DFT results

Y$_3$Sn$_4$ in Cmcm was studied in PET-MAD-S 1.6 (machine-learned potential), where its Hill-averaged shear modulus G$_H$ equals 35.04 GPa, its Hill-averaged Young's modulus equals 88.34 GPa, its highest zone-center phonon frequency of the computed cell equals 178.1 cm⁻¹, its Poisson's ratio (Hill) equals 0.260, its longitudinal acoustic velocity (polycrystalline average) equals 4.107 km s⁻¹ and its transverse elastic wave velocity in the polycrystal equals 2.337 km s⁻¹.

Within HSE06, a Ce dopant on a Ti site (CeTi) (12-fold site) in Ti$_5$Se$_4$ in I4/m (substitution level 1/15) is found to have an energy of substitution of 1.49 eV.

The neutral O interstitial (O$_{i}$) in ScHf$_3$N$_2$ in P$\bar{3}$m1 (cell size N$_{atoms}$ = 36) was studied in r2SCAN, where its electronic density of states near the Fermi level (within about 0.4 eV) equals 0.579 states/eV per atom.

In$_2$AlPAs$_2$ in P$\bar{3}$m1 was studied in r2SCAN, where its lattice parameter a equals 3.870 Å, its c lattice constant equals 9.549 Å, its ρ equals 5.865 g cm⁻³, its average nearest-neighbour interatomic distance equals 2.687 Å and its shortest interatomic distance equals 2.647 Å.

P substituting for N (3-fold site) in Zr3N4 in R-3m (1 in 28) was studied in SevenNet-0+D3(BJ) (machine-learned potential), where its energy of substitution equals 1.79 eV.

Ta$_4$Pt in P$\bar{1}$ was studied in PBEsol, where its electronic density of states near the Fermi level (within about 0.4 eV) equals 0.763 states/eV per atom, its Hill-averaged shear modulus G$_H$ equals 82.63 GPa, its Hill-averaged Young's modulus equals 221.4 GPa, its Poisson's ratio (Hill) equals 0.340, its longitudinal acoustic velocity (polycrystalline average) equals 4.363 km s⁻¹ and its transverse elastic wave velocity in the polycrystal equals 2.149 km s⁻¹.

A Si dopant on a C site (SiC) (site 2 of 2) in Ti$_3$MoC$_3$ in Cmcm (substitution level 1/12) was studied in HSE06, where its electronic density of states near the Fermi level (within about 0.4 eV) equals 0.243 states/eV per atom.

The (10$\bar{1}$0) facet of Y$_3$PtPd$_2$In$_3$ in P$\bar{6}$2m (6.6 Å thick layer) was studied in GAM, where its workfunction equals 3.06 eV.

Ca6AuAg in I4/mmm was studied in r2SCAN+D3(BJ)-ATM, where its atomic volume equals 32.4 Å^3/atom.

Br substituting for S in Cs2TaSI5 in I4mm (1 in 4) was studied in DD-RSH-CAM (remark: doubtful), where its calculated widest band gap in the vicinity of the Fermi level equals 2.029 eV.

Within optPBE-vdW, a (101) film of VCu2 (about 10 Å thick ({331} on the underlying cubic axes)) is found to have an electronic density of states near the Fermi level (within about 0.2 eV) of 0.954 states/eV per atom.

The (110) facet of Hf$_5$Rh$_4$Cu in P4/mmm (9.2 Å thick layer) was studied in r2SCAN, where its average nearest-neighbour interatomic distance equals 2.706 Å, its separation of the film's two opposite outermost atomic planes equals 7.050 Å and its shortest interatomic distance equals 2.621 Å.

The (101) facet of Y$_3$CBi in P4/mbm (7.9 Å thick layer) was studied in PET-OMat-S (machine-learned potential), where its surface formation energy equals 0.93 J m-2.

Within TM, LaTaN$_2$O in Pbcm is found to have a CBM effective mass of 0.74 m_0.

Within HSE06, a neutral vacant Ta site (VTa) in Ta$_2$Mn$_3$Ge in P6$_3$/mmc (cell size N$_{atoms}$ = 36) is found to have an electronic density of states near the Fermi level (within about 0.4 eV) of 0.533 states/eV per atom, a degree of spin polarisation around E$_F$ of -8.53 %, a total magnetization of the cell of 41.78 μ_B and a largest on-site spin moment of 3.344 μ_B.

Within HSE06, ordered Ta$_{0.25}$Nb$_{0.75}$P in Cm (remark: doubtful: the average over energy may be far from the value at the Fermi level itself, and can even change the other way) is found to have an electronic density of states near the Fermi level (within about 0.4 eV) of 0.128 states/eV per atom.